Q: What does HISS give for AlLu2Pt2 (C2/m)?
A: The theoretical band gap Eg is 0.0 eV.

Task: estimate the PBEsol result for KNbO4Rb2 (I-42m).
Answer: frequency of the lowest Γ-point optical mode (negative values denote imaginary frequencies) 61.84 cm⁻¹, one-third of the trace of the high-frequency dielectric tensor 2.626, n_avg (long-wavelength limit, mean over directions) 1.621 and birefringence Δn (ne − no) 0.028

Q: What does PBEsol give for AlAuTi (F-43m) (remark: doubtful)?
A: The one-third of the trace of the high-frequency dielectric tensor is 25.12 and the n_avg (long-wavelength limit, mean over directions) is 5.012.

Task: estimate the rVV10 result for Ga2GeO6Zn (P-3m1).
Answer: Hill-averaged shear modulus GH 42.81 GPa, E_Hill 110.1 GPa, elastic stiffness constant C11 234.4 GPa, elastic stiffness constant C12 106.3 GPa, elastic stiffness constant C13 40.81 GPa and elastic stiffness constant C33 76.97 GPa

Task: estimate the r2SCAN result for Ag2AuCl6K3 (C2/m).
Answer: theoretical band gap Eg 3.9 eV

Q: What does r2SCAN give for Mg4Ga2AsPN8 (Pm)?
A: The mean interatomic distance between phosphorus and its 4 nearest neighbouring atoms is 1.670 Å and the mean interatomic distance between arsenic and its 4 nearest neighbouring atoms is 1.798 Å.

Q: What does vdW-DF2 give for Al3AuCuNiZr3 (P-6)?
A: The formation energy is -0.6 eV per atom.

Q: What does r2SCAN give for Pt7Sn (Fm-3m)?
A: The mean atomic volume is 16 Å³/atom.

Q: What does r2SCAN+D3(BJ)-ATM give for Ba2CaF6 (Immm) (remark: doubtful)?
A: The hole effective mass mh* harmonically averaged over directions is 4.488 m_0.

Q: What does HISS give for Pd4V3 (P6/mmm)?
A: The average DOS within approximately ±0.2 eV of the Fermi level is 0.677 states/eV per atom.

Q: What does r2SCAN-L give for AcLaS2Se2Tl2 (P2/m)?
A: The mean atomic volume is 32 Å³/atom.

Q: What does r2SCAN+SOC give for LiPt2Zn3Zr3 (P-62m)?
A: The theoretical band gap Eg is 0.0 eV.